Computed values

With DFT-PBEsol, we obtain for the band of the bend of SiH bonded to three Ru (2 modes per cell) at the reacting site after the step SiH3* → SiH2* + H* (earlier: SiH4 dissociates at its bond to H) on bare Ru(0001) (1.0 nm² cell) (remark: such values missed their lab check in r2SCAN+rVV10; other bonds also changed, which the equation doesn't show; the product may have lower forms) a mean harmonic wavenumber weighted by IR intensity of 482 1/cm.
With r²SCAN+rVV10, we obtain for a gain peak (mostly the symmetric C-H stretch of CH3 bonded to Si) in the infrared difference spectrum (after less before, reacting groups only, field normal to the surface, 20 cm-1 line width) of the step SiH3CH3(g) → SiH2CH3* + H* (at two bonded surface atoms (bare Ge and bare Ge)) on otherwise H-passivated (110) surface of Si (supercell cross-section 1.3 nm²) (remark: the product may have lower forms) a harmonic wavenumber of 3015 1/cm.
With rev-vdW-DF2, we obtain for the band of the skeletal bend at CH bonded to two C and Co (mixed with the antisymmetric Co-C stretch of CH bonded to two C and Co; the lower in wavenumber of 2 such; 2 modes per cell) at the reacting site after the step CoCp(CO)2 → Co(C5H5)(CO)* + CO* on Ir(111) (clean) (supercell cross-section 1.0 nm²) (remark: such values missed their lab check in r2SCAN+rVV10; the product may have lower forms) a mean harmonic wavenumber weighted by IR intensity of 562 1/cm.
With PBEsol at r²SCAN's lattice, we obtain for Si-site vanadium complexed with a C-on-Si antisite in 4H-silicon carbide [P63mc, no. 186] (4H polytype, charge +1, Cs symmetry, local vibrational mode: the 2nd highest of 6 found about its light atoms, mostly of atoms other than the defect's C, in a phonon gap) (remark: its lab check passed, but had no case like this; the defect has a further local mode, which wasn't calculated) a harmonic wavenumber of 716 1/cm.
Calculations on the band of the rock of CH3 bonded to three Mo (the higher in wavenumber of 2 such; one mode per cell) at the reacting site after the step InMe3 → InMe2* + Me* on Mo(110) (clean) (supercell cross-section 1.1 nm²) with DFT-PBEsol (remark: such values missed their lab check in r2SCAN+rVV10; the product may have lower forms) yield a harmonic wavenumber of 573 1/cm.
With rev-vdW-DF2, we obtain for the band of the rock of NH2 bonded to Si (the higher in wavenumber of 2 such; 2 modes per cell) at the reacting site after the step Ru(chd)(CO)3 → Ru(chd)(CO)2* + CO (chd = 1,3-cyclohexadiene) on β-Si3N4(0001) with 6.0 NH2 and 6.0 NH per nm² (1.5 nm² cell) (remark: such values missed their lab check in r2SCAN+rVV10; the product may have lower forms; less sure, as it couples to atoms that were held) a mean harmonic wavenumber weighted by IR intensity of 865 1/cm.
With DFT-HSE06, we obtain for a Sn_Ge-N_Ge pair in germanium (at the measured lattice, charge -1, Cs symmetry, local vibrational mode: the highest of 2) (remark: the structure may be metastable in r2SCAN) a harmonic wavenumber for a supercell of 64 lattice sites with single-k-point sampling of 649 1/cm.
Calculations on the band of the O-H stretch of OH bonded to Hf (the 3rd highest in wavenumber of 3 such; one mode per cell) at the reacting site after the step O-Hf(C5H5)(OH)2* + H2O → O-Hf(OH)3* + CpH (earlier: HfCp(NMe2)3 binds at O-H and loses NMe2 as HNMe2, then H2O replaces the grafted group's NMe2 with OH, releasing HNMe2 (twice)) on alpha-cristobalite SiO2 (101) surface carrying 4.9 × 10¹⁴ single silanols/cm² (supercell cross-section 1.6 nm²) with rev-vdW-DF2 (remark: such values missed their lab check in r2SCAN+rVV10; the product may have lower forms) yield a harmonic wavenumber of 3695 1/cm.